Computed values

Crystal & System & Functional & Remark & Result \\
\hline
hydroxylated MgO(111), with 13.1 bridging OH per nm² & loss peak (mostly the O-H stretch of OH bonded to three Mg) in the infrared difference spectrum (after less before, reacting groups only, field normal to the surface, 20 cm-1 line width) of the step O-H* + SiMe3(NMe2) → O-SiMe3* + HNMe2, in-plane cell area of 0.9 nm² & r2SCAN+rVV10 & not checked against measurements; the product may have lower forms & equivalent single-line IR intensity of the bleach (peak-height basis, per cell) 8.7 km/mol \\
fifth transition state in the aqueous cleavage of the Si-N bond of Si(NH2)3-NHSi(CH3)3 (a cluster model of SiCN) by H3PO4 & 3 further explicit waters, etchant at 1 mol/L, associative path; at this point: H transfer & ωB97M-V/SMD//B3LYP-D4 & - & WBI of the Si–N bond to the leaving group 0.83; IAO partial charge of the central Si 1.75 e; net atomic charge of the leaving N from IAO population analysis -1.17 e \\